First-principles data

isolated HfO$_2$(111) slab of 3 cation planes built from the cubic P-43m phase, unpassivated, symmetry enforced; r2SCAN+rVV10 (remark: not checked against measurements; keeps its phase only while its symmetry is held); average bond length d$_{avg}$ of O coordinated to 3 metal atoms at the surface with higher E$_{vac}$ 2.21 Å; ⟨q$_{Bader}$⟩ of O bound to 3 cations at the higher-E$_{vac}$ surface -1.35 e; average bond length d$_{avg}$ of O coordinated to 4 metal atoms at the surface with higher E$_{vac}$ 2.18 Å; ⟨q$_{Bader}$⟩ of O bound to 4 cations at the higher-E$_{vac}$ surface -1.34 e
freestanding ZrO$_2$ membrane with (010) faces and 6 cation layers, derived from the monoclinic P21/c polymorph, 2 H$_2$O adsorbed on each surface per 27 Å² cell; r2SCAN+rVV10 (remark: not checked against measurements; sensitive to the arrangement of H); average bond length of 3-fold coordinated O at the surface with the lower vacuum level 2.11 Å; mean Bader partial charge of O with cation coordination number 3 at the lower-vacuum-level termination -1.31 e; mean bond length of OH with 1 nearest-neighbour cation at the face of lower vacuum energy 2.10 Å; average OH Bader charge on the termination with the lower vacuum level (species bound to 1 cation) -0.70 e; average bond length of OH bonded to 2 cations on the surface with the lower vacuum level 2.15 Å; average Bader charge of OH bridging 2 cations on the termination with the lower vacuum level -0.68 e
polar o-phase (Pca21) Hf$_{0.5}$Zr$_{0.5}$O$_2$ (111) film with 5 layers of metal ions and vacuum on both sides, polar c axis, layer-by-layer Hf/Zr ordering, 4 adsorbed H$_2$O per face per 45 Å² surface unit cell; r2SCAN+rVV10 (remark: not checked against measurements); average bond length d$_{avg}$ of O coordinated to 3 metal atoms at the surface with negative polarization charge 2.11 Å; average Bader charge of 3-fold cation-coordinated oxygen at the negatively polarized surface -1.32 e; average bond length d$_{avg}$ of O coordinated to 4 metal atoms at the surface with negative polarization charge 2.18 Å; average Bader charge of 4-fold cation-coordinated oxygen at the negatively polarized surface -1.35 e; mean bond distance to the cation for 1-coordinate OH on the negatively polarised face 2.07 Å; average Bader charge of OH coordinated to 1 cation on the negatively polarized surface -0.67 e